Calculated properties

formula & case & theory & remark & result \\
\hline
polar orthorhombic (Pca21) HfO2 with Ti on 6.25% of the cation sites & (001) film at -2% biaxial strain, one quasi-random Hf30Ti2O64 cell, lowest unconstrained path found for polarization reversal in 32 formula units & DFT (PBEsol) & not checked against measurements; the path passes a structure below both polar states & barrier height for polarization switching 29.0 meV per formula unit \\
wz-GaN with a cation-site B concentration of 16.7% & (0001) film under +1% biaxial strain, one quasirandom Ga40B8N48 supercell, lowest of the unconstrained polarization-reversal paths found, 48 f.u. reversed & HSE06 on r²SCAN+rVV10 geometries & not checked against measurements & barrier height for polarization switching 94.3 meV per formula unit \\
polar orthorhombic (Pca21) HfO2 with Si on 6.25% of the cation sites & (001) film at -3% biaxial strain, one quasi-random Hf30Si2O64 cell, uniform polarization reversal through the tetragonal structure & DFT (PBEsol) & not checked against measurements; the tetragonal structure is distorted & barrier height for polarization switching 94.5 meV per formula unit; energy of the switched state relative to the initial state, with the dopant sites unchanged 12.4 meV per formula unit; Psp (half the switching charge along c) 57.4 μC/cm2 \\
polar orthorhombic (Pca21) ZrO2 with Ga on 6.25% of the cation sites and F on 3.12% of the anion sites & stress-free, one quasi-random Zr30Ga2O62F2 cell, uniform polarization reversal through the tetragonal structure & DFT (r2SCAN) & not checked against measurements & barrier height for polarization switching 34.6 meV per formula unit; energy of the switched state relative to the initial state, with the dopant sites unchanged 24.2 meV per formula unit; Psp (half the switching charge along c) 42.4 μC/cm2 \\
Ti-alloyed polar Pca2₁ ZrO2 with Ti on 6.25% of cation sites & (001)-oriented film at -1% epitaxial strain, biaxial, one Zr30Ti2O64 special quasirandom structure, uniform switching in which polar layers become spacers and vice versa & DFT (r2SCAN) & not checked against measurements & barrier height for polarization switching 39.3 meV per formula unit; energy of the switched state relative to the initial state, with the dopant sites unchanged 0.0 meV per formula unit; Psp (half the switching charge along c) 54.3 μC/cm2 \\
wurtzite GaN with Sc on 25% of the cation sites, with the dopants filling adjacent basal planes in turn & stress-free, Ga36Sc12N48 cell, lowest unconstrained path found for polarization reversal in 48 formula units & r²SCAN+rVV10 & not checked against measurements & barrier height for polarization switching 86.9 meV per formula unit \\
polar orthorhombic (Pca21) Hf0.5Zr0.5O2 with Y on 12.5% of the cation sites and Nb on 12.5% of the cation sites & stress-free, one Hf12Zr12Y4Nb4O64 SQS, homogeneous ferroelectric reversal, oxygen shifting across the cation planes via the Pbcm phase & HSE06 on r²SCAN+rVV10 geometries & not checked against measurements & barrier height for polarization switching 156.3 meV per formula unit \\
polar orthorhombic (Pca21) ZrO2 & (111) film at -2% biaxial strain, uniform polarization reversal with oxygen crossing the cation planes, through Pbcm & DFT-LDA & not checked against measurements & barrier height for polarization switching 115.5 meV per formula unit; Psp (half the switching charge along c) 64.1 μC/cm2 \\
polar orthorhombic (Pca21) ZrO2 with Al on 6.25% of the cation sites and compensating vacancies on 1.56% of the O sites & (001)-oriented film at +1% epitaxial strain, biaxial, one Zr30Al2O63 special quasirandom structure, uniform switching through the Pbcm phase, oxygen ions passing through the cation planes & DFT-LDA & not checked against measurements & barrier height for polarization switching 131.0 meV per formula unit; energy of the switched state relative to the initial state, with the dopant sites unchanged 13.9 meV per formula unit; Psp (half the switching charge along c) 72.4 μC/cm2 \\
polar orthorhombic (Pca21) ZrO2 with Ce on 6.25% of the cation sites & (001) film at 0% biaxial strain, one quasi-random Zr30Ce2O64 cell, uniform polarization reversal with the polar and spacer layers swapping roles & r²SCAN+rVV10 & not checked against measurements & barrier height for polarization switching 33.6 meV per formula unit; energy of the switched state relative to the initial state, with the dopant sites unchanged 0.0 meV per formula unit; Psp (half the switching charge along c) 50.8 μC/cm2 \\
wz-AlN with a cation-site B concentration of 6.25% & fully relaxed, one Al45B3N48 SQS, uniform switching through the layered hexagonal (P6_3/mmc) structure & DFT (PBEsol) & not checked against measurements & barrier height for polarization switching 235.6 meV per formula unit; energy of the switched state relative to the initial state, with the dopant sites unchanged 0.0 meV per formula unit \\
wz-GaN:Mg,Nb with 4.17% Mg and 2.08% Nb as percentages of all cation sites & fully relaxed, one Ga45Mg2NbN48 SQS, uniform switching through the layered hexagonal (P6_3/mmc) structure & HSE06 on r²SCAN+rVV10 geometries & not checked against measurements & barrier height for polarization switching 432.2 meV per formula unit \\
polar orthorhombic (Pca21) Hf0.5Zr0.5O2 with Y on 6.25% of the cation sites and compensating vacancies on 1.56% of the O sites & (001) film under 0% biaxial strain, one quasirandom Hf15Zr15Y2O63 supercell, lowest of the unconstrained polarization-reversal paths found, 32 f.u. reversed & r²SCAN+rVV10 & not checked against measurements; the path passes a structure below both polar states & barrier height for polarization switching 34.1 meV per formula unit \\
polar orthorhombic (Pca21) Hf0.5Zr0.5O2 with In on 12.5% of the cation sites and Ta on 12.5% of the cation sites & no applied stress, one quasirandom Hf12Zr12In4Ta4O64 supercell, single-domain homogeneous reversal by way of the T phase (P4_2/nmc) & DFT (PBEsol) & not checked against measurements & barrier height for polarization switching 56.7 meV per formula unit; energy of the switched state relative to the initial state, with the dopant sites unchanged -0.6 meV per formula unit; Psp (half the switching charge along c) 53.1 μC/cm2 \\
wz-GaN with a cation-site Gd concentration of 33.3% & 0 GPa, one Ga32Gd16N48 quasirandom supercell, lowest of the unconstrained ferroelectric switching paths found, 48 formula units & r²SCAN+rVV10 & not checked against measurements & barrier height for polarization switching 49.4 meV per formula unit \\
polar orthorhombic (Pca21) ZrO2 with Ca on 3.12% of the cation sites and compensating vacancies on 1.56% of the O sites & (111)-oriented film at +1% epitaxial strain, biaxial, one Zr31CaO63 special quasirandom structure, uniform switching through the Pbcm phase, oxygen ions passing through the cation planes & DFT-LDA & not checked against measurements & barrier height for polarization switching 140.7 meV per formula unit; energy of the switched state relative to the initial state, with the dopant sites unchanged -0.3 meV per formula unit; Psp (half the switching charge along c) 66.7 μC/cm2 \\
HfO2 in the polar orthorhombic Pca2_1 structure doped with Si at 3.12% of cation sites and containing uncompensated O vacancies at 3.12% of O sites & no applied stress, one quasirandom Hf31SiO62 supercell, single-domain homogeneous reversal by way of the T phase (P4_2/nmc) & HSE06 on r²SCAN+rVV10 geometries & not checked against measurements; the tetragonal structure is distorted & barrier height for polarization switching 53.7 meV per formula unit \\
wz-AlN with a cation-site B concentration of 16.7% & fully relaxed, one Al40B8N48 SQS, uniform switching through the layered hexagonal (P6_3/mmc) structure & DFT (r2SCAN) & not checked against measurements & barrier height for polarization switching 300.5 meV per formula unit; energy of the switched state relative to the initial state, with the dopant sites unchanged 1.5 meV per formula unit \\
orthorhombic Pca2₁ HfO2 & (111) film at +3% in-plane biaxial strain, single-domain switching, cross-plane oxygen motion through Pbcm & r²SCAN+rVV10 & not checked against measurements & barrier height for polarization switching 193.7 meV per formula unit; Psp (half the switching charge along c) 74.7 μC/cm2; spontaneous polarization in the film thickness direction 42.1 μC/cm2 \\
wurtzite AlN with Zn on 8.33% of the cation sites and Si on 8.33% of the cation sites & (0001) film at 0% biaxial strain, one quasi-random Al40Zn4Si4N48 cell, uniform polarization reversal through the layered hexagonal structure & HSE06 on r²SCAN+rVV10 geometries & not checked against measurements & barrier height for polarization switching 454.4 meV per formula unit \\
wz-AlN:Mg,Ta with 16.7% Mg and 8.33% Ta as percentages of all cation sites & (0001) film with εxx = εyy = -3% in the film plane, one Al36Mg8Ta4N48 SQS supercell, all dipoles reversed together via the layered hexagonal structure & r²SCAN+rVV10 & not checked against measurements & barrier height for polarization switching 564.7 meV per formula unit; energy of the switched state relative to the initial state, with the dopant sites unchanged 6.3 meV per formula unit; Psp (half the switching charge along c) 142.6 μC/cm2 \\
polar orthorhombic (Pca21) ZrO2 with Ge on 6.25% of the cation sites & (111) film at +1% biaxial strain, one quasi-random Zr30Ge2O64 cell, uniform polarization reversal through the tetragonal structure & DFT (r2SCAN) & not checked against measurements & barrier height for polarization switching 18.1 meV per formula unit; energy of the switched state relative to the initial state, with the dopant sites unchanged 14.0 meV per formula unit; Psp (half the switching charge along c) 37.5 μC/cm2 \\
polar orthorhombic (Pca21) Hf0.75Zr0.25O2 & stress-free, one quasi-random Hf24Zr8O64 cell, uniform polarization reversal through the tetragonal structure & DFT-LDA & not checked against measurements & barrier height for polarization switching 67.3 meV per formula unit; Psp (half the switching charge along c) 56.7 μC/cm2 \\
wurtzite AlN with Mg on 4.17% of the cation sites and Sn on 4.17% of the cation sites & stress-free, one quasi-random Al44Mg2Sn2N48 cell, lowest unconstrained path found for polarization reversal in 48 formula units & HSE06 on r²SCAN+rVV10 geometries & not checked against measurements & barrier height for polarization switching 83.7 meV per formula unit \\
polar orthorhombic (Pca21) HfO2 with Sm on 6.25% of the cation sites and compensating vacancies on 1.56% of the O sites & 0 GPa, one Hf30Sm2O63 quasirandom supercell, lowest of the unconstrained ferroelectric switching paths found, 32 formula units & DFT (PBEsol) & not checked against measurements & barrier height for polarization switching 48.3 meV per formula unit \\
polar orthorhombic (Pca21) Hf0.5Zr0.5O2 with Si on 3.12% of the cation sites & stress-free, one quasi-random Zr16Hf15SiO64 cell, uniform polarization reversal with oxygen crossing the cation planes, through Pbcm & HSE06 on r²SCAN+rVV10 geometries & not checked against measurements & barrier height for polarization switching 189.5 meV per formula unit \\
polar orthorhombic (Pca21) HfO2 with B on 12.5% of the cation sites and compensating vacancies on 3.12% of the O sites & no applied stress, one quasirandom Hf28B4O62 supercell, single-domain homogeneous reversal by way of the T phase (P4_2/nmc) & r²SCAN+rVV10 & not checked against measurements; the tetragonal structure is no minimum here, so the path may pass by others & barrier height for polarization switching 110.7 meV per formula unit; energy of the switched state relative to the initial state, with the dopant sites unchanged 15.7 meV per formula unit; Psp (half the switching charge along c) 42.7 μC/cm2 \\
polar orthorhombic (Pca21) ZrO2 with In on 12.5% of the cation sites and Ta on 12.5% of the cation sites & 0 GPa, one Zr24In4Ta4O64 quasirandom supercell, lowest of the unconstrained ferroelectric switching paths found, 32 formula units & DFT-LDA & not checked against measurements & barrier height for polarization switching 34.5 meV per formula unit \\
polar orthorhombic (Pca21) ZrO2 with Lu on 6.25% of the cation sites and Ta on 6.25% of the cation sites & fully relaxed at zero stress, one Zr28Lu2Ta2O64 special quasirandom structure, uniform switching path that exchanges the polar and spacer layers & r²SCAN+rVV10 & not checked against measurements; the band's highest image may be no saddle; another path to the same state is lower & barrier height for polarization switching 97.8 meV per formula unit \\
wurtzite AlN with Ca on 8.33% of the cation sites and Ta on 4.17% of the cation sites & stress-free, one quasi-random Al42Ca4Ta2N48 cell, lowest unconstrained path found for polarization reversal in 48 formula units & HSE06 on r²SCAN+rVV10 geometries & not checked against measurements & barrier height for polarization switching 67.0 meV per formula unit \\
polar orthorhombic (space group No. 29) ZrO2 co-substituted with Gd (6.25% of cation sites) and Sc (6.25% of cation sites) plus compensating O-site vacancies (3.12% of O sites) & 0 GPa, one Zr28Gd2Sc2O62 quasirandom supercell, lowest of the unconstrained ferroelectric switching paths found, 32 formula units & HSE06 on r²SCAN+rVV10 geometries & not checked against measurements; a more distorted form of the stress-free polar phase is lower & barrier height for polarization switching 17.1 meV per formula unit \\
wurtzite AlN with Hf on 6.25% of the cation sites and compensating vacancies on 2.08% of the cation sites & stress-free, one quasi-random Al44Hf3N48 cell, uniform polarization reversal through the layered hexagonal structure & DFT (r2SCAN) & not checked against measurements & barrier height for polarization switching 187.3 meV per formula unit; energy of the switched state relative to the initial state, with the dopant sites unchanged 2.5 meV per formula unit; Psp (half the switching charge along c) 128.1 μC/cm2 \\